First-principles data

anatase TiO2 supercell of 16 formula units with 2 In and 1 Mo substituting for Ti, space group C2, fully optimized lattice, most stable atomic arrangement found / r2SCAN+rVV10 (remark: not checked against measurements) / mean bond length of Ti 1.948 Å / effective coordination number of Ti 5.9 / mean bond length of In 2.107 Å / effective coordination number of In 5.9 / mean bond length of Mo 1.884 Å / effective coordination number of Mo 5.5
α-PbO2-type TiO2 with 1 Ga for Ti and 1 Cl for O in 16 formula units, lowest arrangement found, stress-free, space group P1 / r2SCAN+rVV10 (remark: not checked against measurements; the α-PbO2-type cell's phonons weren't tested) / mean bond length of Ti 1.937 Å / effective coordination number of Ti 5.3 / mean bond length of Ga 1.967 Å / effective coordination number of Ga 5.5